W2NiB2 (space group Immm, no. 71); r2SCAN; density of electronic states g(E) within roughly 0.2 eV on either side of the Fermi level: 0.287 states/eV per atom
(11-20) SrAg2Zn surface (space group R3m, no. 160), 9.1 Å slab; r2SCAN+rVV10; density of electronic states g(E) within roughly 0.2 eV on either side of the Fermi level: 0.405 states/eV per atom
BaSrPdAl (space group R3m), (11-20) surface, 8.8 Å film; PBEsol; density of electronic states g(E) within roughly 0.2 eV on either side of the Fermi level: 0.892 states/eV per atom
HfTaSe2Te2 (space group Cm, no. 8), 2D form, N = 3 layers; GAM; density of electronic states g(E) within roughly 0.2 eV on either side of the Fermi level: 0.475 states/eV per atom
(110) Pt8Ga surface (space group I4/mmm, no. 139), 11.7 Å slab; r2SCAN; density of electronic states g(E) within roughly 0.2 eV on either side of the Fermi level: 0.988 states/eV per atom
(110) HfTi3Mn2 surface (space group P4/mmm, no. 123), 8.5 Å slab; PBEsol; density of electronic states g(E) within roughly 0.2 eV on either side of the Fermi level: 1.188 states/eV per atom
In5P2Sb3, (010) film, about 9 Å thick (on the ordered crystal's own axes), with Ga for the outermost In; BEEF-vdW (remark: doubtful); density of electronic states g(E) within roughly 0.2 eV on either side of the Fermi level: 0.563 states/eV per atom
(100) Nb8Ni surface (space group I4/mmm, no. 139), 14.3 Å slab; r2SCAN+rVV10; density of electronic states g(E) within roughly 0.2 eV on either side of the Fermi level: 1.070 states/eV per atom
(10-10) YAlSi surface (space group P-62m, no. 189), 12.1 Å slab; HSE06; density of electronic states g(E) within roughly 0.2 eV on either side of the Fermi level: 0.487 states/eV per atom
SrPd4Si4, (100)-oriented film, ~8 Å thick, indexed on the ordered crystal's axes, outermost Pd replaced by Pt; HSE12s+SOC; density of electronic states g(E) within roughly 0.2 eV on either side of the Fermi level: 0.252 states/eV per atom
(100) Co4Ni5 surface (space group I4/mmm, no. 139), 3.7 Å slab; HSE06; density of electronic states g(E) within roughly 0.2 eV on either side of the Fermi level: 0.168 states/eV per atom; spin polarization near the Fermi level: 46.93 %; largest atomic spin magnetic moment: 2.166 Bohr magnetons
CoPt5Ni4 (space group P4/mmm, no. 123); HSE06; density of electronic states g(E) within roughly 0.2 eV on either side of the Fermi level: 0.382 states/eV per atom; spin polarization near the Fermi level: -44.06 %; largest atomic spin magnetic moment: 2.364 Bohr magnetons
(11-20) Ni2AgAl3 surface (space group P3m1, no. 156), 5.6 Å slab; HSE06 (remark: doubtful); density of electronic states g(E) within roughly 0.2 eV on either side of the Fermi level: 0.417 states/eV per atom
(001) IrPt8 surface (space group I4/mmm, no. 139), 5.8 Å slab; optPBE-vdW; density of electronic states g(E) within roughly 0.2 eV on either side of the Fermi level: 1.719 states/eV per atom
Ag3O4 (silver(II,III) oxide), (010)-oriented film, thickness ~9 Å, C replacing the outermost O atoms; LDA; density of electronic states g(E) within roughly 0.2 eV on either side of the Fermi level: 0.396 states/eV per atom
Y5NiAu4 (space group P4/mmm), (101) surface, 3.4 Å film; HSE06; density of electronic states g(E) within roughly 0.2 eV on either side of the Fermi level: 1.044 states/eV per atom
(101) Ti3Ru2Cu surface (space group P4/mmm, no. 123), 8.7 Å slab; WC; density of electronic states g(E) within roughly 0.2 eV on either side of the Fermi level: 0.970 states/eV per atom
NbPtS2Se2 (space group Pm), sheet, 5 layers; PBEsol; density of electronic states g(E) within roughly 0.2 eV on either side of the Fermi level: 0.525 states/eV per atom
Ag2Cu4Al (space group R3m), (11-20) surface, 5.5 Å film; PBEsol (remark: doubtful); density of electronic states g(E) within roughly 0.2 eV on either side of the Fermi level: 0.397 states/eV per atom
SnGe4C (space group Cm, no. 8); EV93; density of electronic states g(E) within roughly 0.2 eV on either side of the Fermi level: 0.095 states/eV per atom
NbRhPt3 (space group Cmcm, no. 63); optB86b-vdW; density of electronic states g(E) within roughly 0.2 eV on either side of the Fermi level: 0.816 states/eV per atom
(100) MgMnSi surface (space group P4/nmm, no. 129), 5.7 Å slab; PBEsol; density of electronic states g(E) within roughly 0.2 eV on either side of the Fermi level: 0.707 states/eV per atom; spin polarization near the Fermi level: -20.52 %; largest atomic spin magnetic moment: 2.646 Bohr magnetons
(101) Pt5Zn4Ga surface (space group P4/mmm, no. 123), 8.4 Å slab; MGGAC (remark: doubtful: the cells may differ in a second way, such as a distortion that only some of them made, so their differences needn't come from the stated change); density of electronic states g(E) within roughly 0.2 eV on either side of the Fermi level: 0.274 states/eV per atom
(100) BaScAu surface (space group P4/nmm, no. 129), 7.2 Å slab; PBEsol; density of electronic states g(E) within roughly 0.2 eV on either side of the Fermi level: 1.735 states/eV per atom
(001) Ni4InSn6 surface (space group I-42m, no. 121), 4.7 Å slab; PBEsol; density of electronic states g(E) within roughly 0.2 eV on either side of the Fermi level: 0.639 states/eV per atom
(110) RuIr3 surface (space group P4/mmm, no. 123), 3.8 Å slab; LDA; density of electronic states g(E) within roughly 0.2 eV on either side of the Fermi level: 1.818 states/eV per atom
(10-10) Ca3PdIn3Sn2 surface (space group P-62m, no. 189), 13.1 Å slab; BEEF-vdW (remark: doubtful); density of electronic states g(E) within roughly 0.2 eV on either side of the Fermi level: 0.521 states/eV per atom
(11-20) Ba2Pt6AlP surface (space group R-3m, no. 166), 6.5 Å slab; HSE06; density of electronic states g(E) within roughly 0.2 eV on either side of the Fermi level: 0.516 states/eV per atom
(010) La2GaAl5 surface (space group Amm2, no. 38), 9.9 Å slab; PBEsol (remark: doubtful); density of electronic states g(E) within roughly 0.2 eV on either side of the Fermi level: 0.651 states/eV per atom
BaRhIrSn2 (space group P4/nmm); HSE06; density of electronic states g(E) within roughly 0.2 eV on either side of the Fermi level: 0.542 states/eV per atom
Pd3CuZn (space group Cmcm, no. 63); HISS (remark: doubtful); density of electronic states g(E) within roughly 0.2 eV on either side of the Fermi level: 0.240 states/eV per atom
NiSb2 (nickel diantimonide) (space group Pa-3, no. 205), (001) surface, 12.4 Å slab; PBEsol; density of electronic states g(E) within roughly 0.2 eV on either side of the Fermi level: 0.419 states/eV per atom